Sr2PdPt2 (Immm) was studied in PBEsol with spin–orbit coupling, where its plasma frequency along the a axis equals 3.8 eV, its ħω_p,b equals 3.1 eV and its plasma energy along the c axis equals 2.4 eV.
Within r2SCAN with spin–orbit coupling, BiSbTe (#62) (remark: The undoped crystal's own electrons and holes change the coefficient by 10 μV/K or more up to 10²⁰ per cm³ at 300 K, up to 10²⁰ at 600 K and up to 10²¹ at 900 K, and the second set's often at heavier doping and lower temperature too. Those values, of which some even have their sign reversed, hang on the overlap, and on giving electrons and holes the same relaxation time. r2SCAN can close a real gap. HSE06 gives these bands no gap) is found to have a σ<sub>cc</sub>/τ at zero doping and T = 300 K of 3.3 ×10¹⁸ per Ω m s, a σ<sub>cc</sub>/τ at zero doping and T = 600 K of 5.4 ×10¹⁸ per Ω m s and a σ<sub>cc</sub>/τ at zero doping and T = 900 K of 8.0 ×10¹⁸ per Ω m s.
Within HSE06 with spin–orbit coupling, holes in NaNbO<sub>2</sub> (#194) is found to have a thermoelectric power (TEP) at 300 K with doping of 1e+18 per cubic centimetre of 451 μV/K, a thermoelectric power (TEP) at 300 K with doping of 1e+19 per cubic centimetre of 258 μV/K, a thermoelectric power (TEP) at 300 K with doping of 1e+20 per cubic centimetre of 98 μV/K and a thermoelectric power (TEP) at 300 K with doping of 1e+21 per cubic centimetre of 27 μV/K.
Y<sub>3</sub>VO<sub>5</sub>(OH)<sub>3</sub> (#11) was studied in r2SCAN+U, where its vibrational free energy F<sub>vib</sub> at T = 50 K equals 114 meV per atom, its vibrational free energy F<sub>vib</sub> at T = 100 K equals 113 meV per atom, its vibrational free energy F<sub>vib</sub> at T = 200 K equals 106 meV per atom, its vibrational free energy F<sub>vib</sub> at T = 298 K equals 92 meV per atom, its vibrational free energy F<sub>vib</sub> at T = 600 K equals 18 meV per atom and its vibrational free energy F<sub>vib</sub> at T = 1000 K equals -131 meV per atom.